With B3LYP-D4/C-PCM, we obtain for TS1 for Sc-O bond breaking between Sc(OH)F(H2O) and OSc(OH)2(H2O) in a Sc2O3 cluster model, by aqueous H2O2 with its O-O bond kept (3 further explicit waters, etchant at 1 mol/L, a path on which the metal first binds the new group; at this point: Sc-O forms) a Sc-O distance (bond to the leaving group) of 2.057 Å, a magnitude of the imaginary frequency of 73 cm-1, a Sc-O distance (forming bond) of 2.951 Å and an angle between the forming bond and the bond to the leaving group of 69 degrees.
With ωB97X-D3(BJ), we obtain for the gas-phase protolysis ScBr3 + CH3C(O)OH → Sc(CH3C(O)O)Br2 + HBr a Sc-O distance (new bond in the first product) of 2.07 Å, a Sc-O Mayer bond order (new bond in the first product) of 1.16, a Hirshfeld charge on the Sc in the first product of 0.59 e, a H-Br distance (new bond in the second product) of 1.42 Å and a H-Br Mayer bond order (new bond in the second product) of 0.99.